{"compound": "Al₂CTe", "space_group": "I-42d", "method": "HSE06", "volume [Å³ per atom]": 18.5}
{"compound": "GeSe₂", "space_group": "P-3m1", "method": "r2SCAN+rVV10", "volume [Å³ per atom]": 23.0}